Calculations on S at a vacancy trap on the Ta sublattice of ditantalum nitride (space group P-31m) (S coordinated by 5 Ta and 1 N, host N displaced from the lattice sites) with r2SCAN meta-GGA yield a d$_{min}$(S-Ta) of 2.35 Å, a d$_{min}$(S-N) of 2.86 Å, a S offset from the closest perfect-lattice N position (a vacancy) of 0.53 Å and a d(S–nearest vacant Ta site) of 1.6 Å. Calculations on an In atom (bonded to 5 O and 1 H; to 6 O without the defect; 2.29 Å from the defect) at an O vacancy holding one H (charge +1; as H on metal; the missing O was bonded to 4 In; nearest metals In at 2.0 Å, In at 2.4 Å, In at 2.5 Å, In at 2.7 Å and Zn at 3.1 Å) in amorphous In-Zn oxide (In:Zn = 5:1) with r2SCAN meta-GGA (remark: such values missed their lab check, which had only other elements; a learned potential made the glass) yield a quadrupole coupling constant C_Q of ¹¹⁵In of 226 MHz and an EFG asymmetry parameter η of 0.54. Calculations on the reaction Ni(CH2CHCH2)2* → Ni(CH2CHCH2)* + CH2CHCH2* on Ni-terminated δ-Ni2Si(100) (axes b < a < c) precovered with 2.9 N(CH3)2 per nm² (cell cross-section 1.05 nm^2) with harmonic transition-state theory on r2SCAN+rVV10//rev-vdW-DF2 (remark: the same calculation in rev-vdW-DF2 missed its lab check on clean surfaces' barriers; the layer rearranges into a higher form than its reference, and a lower one may exist; DFT didn't follow the whole path; may be too fast, as any rise to the separated fragments isn't counted) yield a log10(s$_{r}$) at 300 °C, with s$_{r}$ the reactive sticking coefficient without blocking by the layer of 0.0. With r2SCAN meta-GGA, we obtain for the N$_\text{O}$-Zr$_\text{La}$ associate in A-lanthanum oxide (lowest formation energy configuration for each q) (remark: the supercell may bias an open shell's anisotropy; not checked against measurements) a strain derivative of the defect formation energy, dE_f/dε, for biaxial tension in the (001) plane, q = +3, E$_{F}$ at the VBM of 61 meV/%, a lowest slope of formation energy vs. tensile strain among defect orientations, uniaxial stress along [100], charge +3, Fermi level at the valence band maximum of -15 meV/% and an upper limit over orientations of the formation energy vs. tensile strain slope, uniaxial stress along [100], charge +3, Fermi energy at the valence band edge of 36 meV/%. With r2SCAN-D4/SMD//B3LYP-D4, we obtain for aqueous-phase acidic Si–Br hydrolysis with H$_{3}$O⁺ in a Si(SiH$_{3}$)$_{3}$–Br cluster representing silicon after halogen etching (no further explicit waters, etchant at 1 mol/L, direct path with no adduct) (remark: this method missed its lab check; with so few waters the separated reactants lie too high, so the etchant seems too reactive) a Gibbs energy change ΔG for forming the prereaction complex from the separated reactants at 25 °C of 30.4 kJ/mol, a relative free energy of the TS (Si-O formation, Si-Br cleavage and H transfer, separated reactants = 0, 25 °C) of 195.5 kJ/mol and a G$_{rel}$ of the product complex (25 °C, reference: infinitely separated reactants) of 79.9 kJ/mol. Calculations on the band of the rock of CH3 bonded to three Mo (mixed with the torsion of CH3 bonded to three Mo; the lower in wavenumber of 2 such; one mode per cell) at the reacting site after the step AlMe2(OiPr) → AlMe(OiPr)* + Me* on clean Mo(110) (supercell cross-section 1.1 nm²) with DFT (PBEsol) (remark: such values missed their lab check in r2SCAN+rVV10; the product may have lower forms) yield a ν̃_harm of 466 1/cm. Calculations on an O atom (bonded to 2 In and 2 Zn; 3.14 Å from the defect) at an O vacancy holding two H (charge 0; as two H on metals; the missing O was bonded to 3 In; nearest metals In at 1.9 Å, In at 2.3 Å, In at 2.4 Å, Zn at 3.2 Å and Zn at 3.3 Å) in amorphous indium-zinc oxide (1:1 In:Zn) with LAK on r2SCAN geometries (remark: such values missed their lab check; a learned potential made the glass; includes a lasting rearrangement of the glass) yield a C_Q(¹⁷O) of 1.43 MHz. With PBEsol on HSE06 geometries, we obtain for the Sc$_\text{Hf}$-Si$_\text{Hf}$ associate in o-hafnium oxide (space group Pca2$_{1}$) (charge -2, spin 1/2, about C1 symmetry, nucleus: O with 1 Si at 1.69 Å, 1 Sc at 2.13 Å and 1 Hf at 2.17 Å, 1.69 Å from the atom with the most spin) (remark: the electron may be partly the host's own) an isotropic ¹⁷O hyperfine constant A$_{iso}$ of -44.4 MHz, a ¹⁷O anisotropic hfi parameter (A∥ − a)/2 of -8.02 MHz and a Voronoi spin population of the atom of 0.052 electrons. Calculations on an ordered monolayer of the carboxylic acid C8H8O2 (R-COOH → RCOO* + ½ H2, R = benzyl) on clean Ta(110) (packing density 3.72 molecules/nm², 2 per supercell) with BEEF-vdW on rev-vdW-DF2 geometries (remark: not checked against measurements; a carboxylate has bent over, and binds through its carbon too) yield a reaction energy per molecule relative to the uncoated surface and gas-phase molecules (negative = favorable) of -3.29 eV. Calculations on titanium on the gallium sublattice at the As-core 90° Shockley partial dislocation in gallium arsenide (space group F-43m) (Burgers vector 1/6⟨112⟩, line along ⟨110⟩, glide plane (111), core structure: glide set, with the double-period reconstruction, one defect per 16.0 Å of line) with HSE06 on r2SCAN geometries (remark: the same calculation in r2SCAN missed its lab check in Si; includes the potential of a charged line, which depends on the cell) yield a segregation energy to the dislocation with E$_{F}$ at VBM + 0.25 eV, sign chosen so that positive means attraction of 0.40 eV and a segregation energy to the dislocation with E$_{F}$ at VBM + 1.11 eV, sign chosen so that positive means attraction of 1.55 eV. Calculations on the recoil ejection of Si from the surface of Si$_{0.5}$Ge$_{0.5}$(100) (2×1), H-capped on every dimer atom, with 6.5 nm⁻² of the H exchanged for F (kick along the outward normal to the Si atom and not to its ligands, which has 3 Si-F and 1 Si-Ge bonds to the surface or its ligands and lies 0.98 Å below the highest atom, 1.22 nm² cell at 0 K, one trajectory after a recoil of 5.487 eV, the departing fragment being the kicked atoms with any ligands that hung on them, less any that have broken away) with r2SCAN molecular dynamics yield a peak binding force on the escaping fragment of 1.47 eV/Å and a rise of the departing fragment at the greatest force of 0.15 Å. With r2SCAN meta-GGA, we obtain for cadmium telluride (space group F-43m) (under (001)[100] shear, all other stress components relaxed) a Cd-Te bond length (most elongated bond of this type) under a shear strain of 0% of 2.838 Å, a Cd-Te bond length (most elongated bond of this type) under a shear strain of 1.4% of 2.840 Å, a Cd-Te bond length (most elongated bond of this type) under a shear strain of 3.5% of 2.845 Å, a Cd-Te bond length (most elongated bond of this type) under a shear strain of 7% of 2.854 Å, a Cd-Te bond length (most elongated bond of this type) under a shear strain of 10.5% of 2.864 Å and a Cd-Te bond length (most elongated bond of this type) under a shear strain of 14% of 2.876 Å.